r2SCAN+rVV10 gives SrRhBi3 (Pmn21, #31) an interband part of Im ε(ω) at a photon energy of 3 eV of 15 and an interband part of Im ε(ω) at a photon energy of 5 eV of 7.0.

DFT (r2SCAN) gives NbWMo (I4mm) an interband part of Im ε(ω) at a photon energy of 0.5 eV of 44, an interband part of Im ε(ω) at a photon energy of 0.75 eV of 53, an interband part of Im ε(ω) at a photon energy of 1 eV of 41, an interband part of Im ε(ω) at a photon energy of 1.25 eV of 37, an interband part of Im ε(ω) at a photon energy of 1.5 eV of 30 and an interband part of Im ε(ω) at a photon energy of 2 eV of 24.

DFT (r2SCAN) gives Zn3GaAl3 (P63/m, #176) an interband part of Im ε(ω) at a photon energy of 0.5 eV of 287, an interband part of Im ε(ω) at a photon energy of 0.75 eV of 129, an interband part of Im ε(ω) at a photon energy of 1 eV of 68, an interband part of Im ε(ω) at a photon energy of 1.25 eV of 40, an interband part of Im ε(ω) at a photon energy of 1.5 eV of 26 and an interband part of Im ε(ω) at a photon energy of 2 eV of 12.

DFT (r2SCAN) gives Ca8N (Fm-3m, #225) an interband part of Im ε(ω) at a photon energy of 0.5 eV of 76, an interband part of Im ε(ω) at a photon energy of 0.75 eV of 46, an interband part of Im ε(ω) at a photon energy of 1 eV of 15, an interband part of Im ε(ω) at a photon energy of 1.25 eV of 8.8, an interband part of Im ε(ω) at a photon energy of 1.5 eV of 8.2 and an interband part of Im ε(ω) at a photon energy of 2 eV of 4.3.

DFT (r2SCAN) gives BaRhZn (P-6m2, #187) an interband part of Im ε(ω) at a photon energy of 0.5 eV of 8.4, an interband part of Im ε(ω) at a photon energy of 0.75 eV of 7.8, an interband part of Im ε(ω) at a photon energy of 1 eV of 13, an interband part of Im ε(ω) at a photon energy of 1.25 eV of 23, an interband part of Im ε(ω) at a photon energy of 1.5 eV of 21 and an interband part of Im ε(ω) at a photon energy of 2 eV of 16.

DFT (r2SCAN) gives MgZr8 (I4/mmm, #139) an interband part of Im ε(ω) at a photon energy of 3 eV of 15 and an interband part of Im ε(ω) at a photon energy of 5 eV of 6.4.

DFT (r2SCAN) predicts that CoNi6Pd (P4/mmm, #123) has an interband part of Im ε(ω) at a photon energy of 3 eV of 10 and an interband part of Im ε(ω) at a photon energy of 5 eV of 4.4.

DFT (r2SCAN) gives Mg2PdPt3Si4 (P-4m2, #115) an interband part of Im ε(ω) at a photon energy of 3 eV of 7.6 and an interband part of Im ε(ω) at a photon energy of 5 eV of 7.9.

DFT (r2SCAN) gives LaAuZn2Ge (Imm2, #44) an interband part of Im ε(ω) at a photon energy of 0.5 eV of 19, an interband part of Im ε(ω) at a photon energy of 0.75 eV of 21, an interband part of Im ε(ω) at a photon energy of 1 eV of 22, an interband part of Im ε(ω) at a photon energy of 1.25 eV of 25, an interband part of Im ε(ω) at a photon energy of 1.5 eV of 24 and an interband part of Im ε(ω) at a photon energy of 2 eV of 17.

DFT (r2SCAN) gives Mg5Pd4Ag (P4/mmm) an interband part of Im ε(ω) at a photon energy of 0.5 eV of 80, an interband part of Im ε(ω) at a photon energy of 0.75 eV of 38, an interband part of Im ε(ω) at a photon energy of 1 eV of 17, an interband part of Im ε(ω) at a photon energy of 1.25 eV of 8.5, an interband part of Im ε(ω) at a photon energy of 1.5 eV of 5.7 and an interband part of Im ε(ω) at a photon energy of 2 eV of 5.2.

DFT (r2SCAN) predicts that Y6Ni13Al4 (Im-3m) has an interband part of Im ε(ω) at a photon energy of 3 eV of 12 and an interband part of Im ε(ω) at a photon energy of 5 eV of 6.1.

DFT (r2SCAN) predicts that YPdIn4 (Cmcm, #63) has an interband part of Im ε(ω) at a photon energy of 0.5 eV of 74, an interband part of Im ε(ω) at a photon energy of 0.75 eV of 50, an interband part of Im ε(ω) at a photon energy of 1 eV of 39, an interband part of Im ε(ω) at a photon energy of 1.25 eV of 36, an interband part of Im ε(ω) at a photon energy of 1.5 eV of 39 and an interband part of Im ε(ω) at a photon energy of 2 eV of 30.